We ran optPBE-vdW on a neutral Sn-on-Zn antisite in Rh2ZnSn4 (R-3m) (28-atom cell) and found that its DOS near E_F (about ±0.4 eV) is 0.430 states/eV per atom.

We ran DD-r²SCANH on a neutral oxygen monovacancy (site 3 of 4) in sodium cobalt oxide (Na₄CoO₄) (P1̄, no. 2) (36-atom supercell) (remark: not the ground state) and found that its computed largest energy gap near the Fermi level is 1.807 eV, its computed gap between the highest occupied and lowest unoccupied levels is 0.000 eV, its total spin moment m_s of the cell is 18 μB and its largest single-site spin moment (m_max) is 3.285 μB.

When magnesium lead manganese oxide (Mg₂PbMnO₆) (R3, no. 146) is calculated with MS-PBEl, the largest single-site spin moment (m_max) is 2.764 μB.

When a sheet of WReS2Se2 (Cm) (1 layer) is calculated with rev-vdW-DF2, the formation energy from the elements is -0.44 eV per atom.

We ran DFT-PBEsol on Sc6MgZnO2 (Fm-3m) and found that its longitudinal sound velocity v_l (polycrystalline) is 7.156 km s⁻¹, its transverse acoustic velocity v_T in polycrystalline form is 4.372 km s⁻¹ and its θ_D from elastic constants is 561.6 K.

We ran DFT-HSE06 on the (001) surface of BiMnO3 (Pnma) (8.1 Å film) (remark: doubtful) and found that its EA is 4.11 eV.

We ran r²SCAN+D3(BJ) on cadmium mercury oxide (CdHg₃O₄) (Pm, no. 6) (remark: doubtful: the cell and its end members may not have kept one structure) and found that its mixing energy relative to HgO and CdO in the Pnma structure is 42.40 meV/atom.

When strontium nickel copper phosphide (Sr₂NiCuP₂) (P6̄m2, no. 187) is calculated with DFT-r2SCAN, the lattice constant a is 3.990 angstrom, the cell parameter along the c axis is 8.812 angstrom, the crystallographic density D_x is 4.913 g/cm^3, the average nearest-neighbor distance is 2.589 angstrom and the smallest interatomic separation is 2.304 angstrom.